Calculations on gaseous MoMe(CO)2 (name: dicarbonyl(methyl)molybdenum) with r²SCAN-D4//ωB97X-D3(BJ) (remark: not checked against measurements; a ground state's spin is unsure) yield an adiabatic electron affinity of 1.55 eV and an anion vertical detachment energy of 2.52 eV.

Calculations on gaseous B(SH)3 (name: tris(sulfanyl)borane) with ωB97M-V//ωB97X-D3(BJ) (remark: not checked against measurements; the ion is at best metastable) yield an adiabatic electron affinity of -0.16 eV and an anion vertical detachment energy of 0.87 eV.

With CCSD(T)//ωB97X-D3(BJ), we obtain for gaseous Si(NH2) (name: amidosilicon) (remark: not checked against measurements; a ground state's spin is unsure; the ion is at best metastable) an adiabatic electron affinity of 0.03 eV and an anion vertical detachment energy of 0.30 eV.

With ωB97M-V//ωB97X-D3(BJ), we obtain for gaseous GeH2(SiMe3) (name: dihydrido(trimethylsilyl)germanium) (remark: not checked against measurements) an adiabatic electron affinity of 1.71 eV.

With B2GP-PLYP-D3(BJ)//ωB97X-D3(BJ), we obtain for gaseous RhMe(CO)4 (name: tetracarbonyl(methyl)rhodium) (remark: not checked against measurements; the ion is at best metastable) an adiabatic electron affinity of 0.56 eV and an anion vertical detachment energy of 1.48 eV.

Calculations on gaseous Ir(EtCp)(cod) (name: (1,5-cyclooctadiene)(ethylcyclopentadienyl)iridium) with PBE0-D3(BJ)//ωB97X-D3(BJ) (remark: not checked against measurements; the ion is at best metastable) yield an adiabatic electron affinity of -0.73 eV and an anion vertical detachment energy of 0.34 eV.

With ωB97M-V//ωB97X-D3(BJ), we obtain for gaseous (CH3)3SiOSi(CH3)2OSi(CH2)(CH3)2 (remark: not checked against measurements) an adiabatic electron affinity of 1.40 eV.

Calculations on gaseous 1,3,5-C6H3F3 (name: 1,3,5-trifluorobenzene) with B2GP-PLYP-D3(BJ)//ωB97X-D3(BJ) (remark: the ion is at best metastable) yield an adiabatic electron affinity of -0.60 eV.

With ωB97M-V//ωB97X-D3(BJ), we obtain for gaseous OtBu (name: tert-butoxyl radical) an adiabatic electron affinity of 1.78 eV.

With B2GP-PLYP-D3(BJ)//ωB97X-D3(BJ), we obtain for gaseous OEt (name: ethoxyl radical) (remark: a structure keeps a stray imaginary mode) an adiabatic electron affinity of 1.61 eV.

Calculations on gaseous Ni(CO)3(PMe3) (name: tricarbonyl(trimethylphosphine)nickel) with r²SCAN-D4//ωB97X-D3(BJ) (remark: not checked against measurements; the double hybrid and the other functionals disagree; the ion is at best metastable; a dipole-bound anion wouldn't show in this basis) yield an adiabatic electron affinity of -0.18 eV.

Calculations on gaseous ZrCl(NEt2) (name: chloro(diethylamido)zirconium) with ωB97M-V//ωB97X-D3(BJ) (remark: not checked against measurements; a ground state's spin is unsure) yield an adiabatic electron affinity of 0.88 eV.

With ωB97M-V//ωB97X-D3(BJ), we obtain for gaseous CCl2CCl (remark: not checked against measurements) an adiabatic electron affinity of 2.64 eV.

With CCSD(T)//ωB97X-D3(BJ), we obtain for gaseous ZrCpMe2 (name: (cyclopentadienyl)dimethylzirconium) (remark: not checked against measurements; a ground state's spin is unsure) an adiabatic electron affinity of 0.48 eV and an anion vertical detachment energy of 0.53 eV.

With PBE0-D3(BJ)//ωB97X-D3(BJ), we obtain for gaseous PH2F (name: fluorophosphine) (remark: not checked against measurements; the ion is at best metastable) an adiabatic electron affinity of -0.34 eV and an anion vertical detachment energy of 0.86 eV.

Calculations on gaseous IrCp(CO)(PH3) (name: carbonyl(cyclopentadienyl)(phosphine)iridium) with PBE0-D3(BJ)//ωB97X-D3(BJ) (remark: not checked against measurements; the ion is at best metastable; a dipole-bound anion wouldn't show in this basis) yield an adiabatic electron affinity of -0.07 eV.

Calculations on gaseous BCl2(thf) (name: dichloro(tetrahydrofuran)boron) with ωB97M-V//ωB97X-D3(BJ) (remark: not checked against measurements) yield an adiabatic electron affinity (the anion is rearranged) of 1.35 eV.

With r²SCAN-D4//ωB97X-D3(BJ), we obtain for gaseous SiH2F (name: fluorosilyl radical) (remark: this method's mean absolute error is over its lab check's limit) an adiabatic electron affinity of 1.31 eV.

With PBE0-D3(BJ)//ωB97X-D3(BJ), we obtain for gaseous HSCH2CH2SH (name: 1,2-ethanedithiol) (remark: not checked against measurements; the ion is at best metastable) an adiabatic electron affinity (the anion is in loosely held pieces) of -0.17 eV and an anion vertical detachment energy (the anion is in loosely held pieces) of 2.91 eV.

With B2GP-PLYP-D3(BJ)//ωB97X-D3(BJ), we obtain for gaseous InH(NMe3) (name: hydrido(trimethylamine)indium) (remark: not checked against measurements; the ion is at best metastable; a dipole-bound anion wouldn't show in this basis) an adiabatic electron affinity (the anion is in loosely held pieces) of -0.21 eV.

With CCSD(T)//ωB97X-D3(BJ), we obtain for gaseous Mo(Me-amd) (name: (N,N'-dimethylacetamidinato)molybdenum) (remark: not checked against measurements; a ground state's spin is unsure) an adiabatic electron affinity of 0.52 eV and an anion vertical detachment energy of 0.77 eV.

With CCSD(T)//ωB97X-D3(BJ), we obtain for gaseous SiHFBrI (name: bromofluoroiodosilane) (remark: not checked against measurements) an adiabatic electron affinity of 0.89 eV and an anion vertical detachment energy of 2.53 eV.

Calculations on gaseous Ti(NH2)3 (name: triamidotitanium) with ωB97M-V//ωB97X-D3(BJ) (remark: not checked against measurements; a ground state's spin is unsure; spin-contaminated; more diffuse functions might bind the anion more; the ion is at best metastable) yield an adiabatic electron affinity of -0.14 eV and an anion vertical detachment energy of 0.18 eV.

Calculations on gaseous B(CF3)2 (name: bis(trifluoromethyl)boron) with PBE0-D3(BJ)//ωB97X-D3(BJ) (remark: not checked against measurements; a ground state's spin is unsure) yield an adiabatic electron affinity of 2.19 eV and an anion vertical detachment energy of 2.58 eV.

With B2GP-PLYP-D3(BJ)//ωB97X-D3(BJ), we obtain for gaseous SiHClBr2 (name: dibromochlorosilane) (remark: not checked against measurements) an adiabatic electron affinity of 0.82 eV and an anion vertical detachment energy of 2.69 eV.

With B2GP-PLYP-D3(BJ)//ωB97X-D3(BJ), we obtain for gaseous Ni(iPr-amd) (name: (N,N'-diisopropylacetamidinato)nickel) (remark: not checked against measurements; lacks the spin-orbit correction) an adiabatic electron affinity (the anion is rearranged) of 0.36 eV.

With B2GP-PLYP-D3(BJ)//ωB97X-D3(BJ), we obtain for gaseous CHF2OCH3 (name: difluoromethyl methyl ether) (remark: not checked against measurements; the ion is at best metastable) an adiabatic electron affinity (the anion is in loosely held pieces) of 0.04 eV and an anion vertical detachment energy (the anion is in loosely held pieces) of 4.62 eV.

Calculations on gaseous Si(OMe)(OEt) (name: ethoxo(methoxo)silicon) with CCSD(T)//ωB97X-D3(BJ) (remark: not checked against measurements; more diffuse functions might bind the anion more; the ion is at best metastable) yield an adiabatic electron affinity of -0.22 eV and an anion vertical detachment energy of 0.11 eV.

With PBE0-D3(BJ)//ωB97X-D3(BJ), we obtain for gaseous SiCl2(NMe2)2 (name: dichlorobis(dimethylamino)silane) (remark: not checked against measurements; the ion is at best metastable; a dipole-bound anion wouldn't show in this basis) an adiabatic electron affinity of -0.15 eV.

Calculations on gaseous Si(nBu)Cl3 (name: butyltrichlorosilane) with r²SCAN-D4//ωB97X-D3(BJ) (remark: this method's mean absolute error is over its lab check's limit) yield an adiabatic electron affinity of 0.47 eV.

Calculations on gaseous NHSiMe3 (name: trimethylsilylaminyl radical) with B2GP-PLYP-D3(BJ)//ωB97X-D3(BJ) yield an adiabatic electron affinity of 1.78 eV.

With ωB97M-V//ωB97X-D3(BJ), we obtain for gaseous Sc(vinyl)2 (name: divinylscandium) (remark: not checked against measurements) an adiabatic electron affinity (the anion is rearranged) of 0.48 eV.